Simulation summary

| Compound | Space group | Case | Functional | Remark | Result | lab value |
|---|---|---|---|---|---|---|
| Ta2Si3C4Ge | I-4m2 | -3% (110) biaxial strain | MS-PBEl | - | mean atomic volume 13 Å³ per atom | - |
| LaPtCuGa | R3m | - | vdW-DF-cx | - | E_f -0.7 eV/atom | - |
| VAl | Pmma | - | PET-MAD-S 1.6 (machine-learned potential) | - | mean atomic volume 14 Å³ per atom | - |
| Al3P2As | Imm2 | +1% (100) biaxial strain | mBEEF | - | E_strained − E_unstrained 2.355 meV/atom; average in-plane stress (σxx + σyy)/2 (tensile > 0) 1.812 GPa | - |
| BeZn4S2Se3 | R3m | - | r²SCAN | - | E_f -0.9 eV/atom | - |
| ZrSnSe3Te | P3m1 | on the lattice of ZrPtSe3Te | rVV10 | - | density of electronic states g(E) within roughly 0.2 eV on either side of the Fermi level 0.289 states/eV per atom | - |
| Ba6In2ON | Fm-3m | - | SCAN | - | density of electronic states g(E) within roughly 0.4 eV on either side of the Fermi level 0.827 states/eV per atom | - |
| Ta2Si | P4/nmm | - | GGA-PBEsol | - | density of electronic states g(E) within roughly 0.2 eV on either side of the Fermi level 0.488 states/eV per atom; orientationally averaged unscreened plasma frequency 4.804 eV; in-plane Drude plasma frequency 5.184 eV; bulk resistivity × MFP, directional mean 12.13 10⁻¹⁶ Ω m²; ρ0λ within the basal plane 10.99 10⁻¹⁶ Ω m² | - |
| SnGeSi2O8 | Cmm2 | - | DD-RSH-CAM | - | computed direct band gap 5.979 eV | - |
| ScBiSb2Se2Te4 | Pm | +0.5% (010) biaxial strain | PET-MAD-S 1.6+D3(BJ) (machine-learned potential) | - | mean atomic volume 31 Å³ per atom | - |
| ScAlO2Cl2 | Pmm2 | - | HSE06+D3 | - | computed direct band gap 5.621 eV | - |
| B4N2AsP | Pm | external pressure of 4.5 GPa | GGA-PBEsol | - | computed Eg 0.0 eV | - |
| V2Ru3Ir3 | P-6m2 | - | LDA (VWN) | - | computed Eg 0.0 eV | - |
| CaIn2SiGe | C2/m | - | PET-MAD-S 1.6 (machine-learned potential) | without LO-TO splitting | highest phonon wavenumber at q = 0 (without LO–TO splitting) 288 cm⁻¹ | - |
| Ta2CuAs4 | P-4m2 | - | HSE | - | density of electronic states g(E) within roughly 0.2 eV on either side of the Fermi level 0.293 states/eV per atom | - |
| PbTiO3 | P21/m | +1.5% biaxial strain in the (100) plane | r²SCAN | - | static dielectric constant κ 27 | unstrained PbTiO3 (P4mm): static permittivity = 203 (eps33, constant stress, poled) |
| LiSr2AgP2 | P-6m2 | - | HSEsol | - | computed direct band gap 1.386 eV | - |
| cubic perovskite SrFeO3 | - | +1.5% strain applied along the [001] axis | r²SCAN+rVV10 | - | mean atomic volume 11 Å³ per atom | - |
| ordered SnS0.4Se0.6 | I4/mmm | at the lattice parameters of Pb5S2Se3 | HSE | - | computed Eg 0.3 eV | - |
| Pd4AuSn | C2/m | -1.5% uniaxial strain along [001] | GGA-PBEsol | - | mean atomic volume 16 Å³ per atom | - |
| Ba2HgGe | Fm-3m | - | r²SCAN | - | bulk modulus K 31 GPa | - |
| Cu2MgSnSe4 | I-42m | - | GGA-PBEsol | - | mean atomic volume 24 Å³ per atom | - |
| Mo3TeS2Se3 | Cm | - | DFT-LDA | doubtful | conduction-band effective mass 0.54 m₀ | - |
| Mg3Cd3Se5Te | P3m1 | -2.4% uniaxial strain along [0001] | vdW-DF2 | - | E_strained − E_unstrained 3.051 meV/atom; uniaxial normal stress (compression negative) -1.266 GPa | - |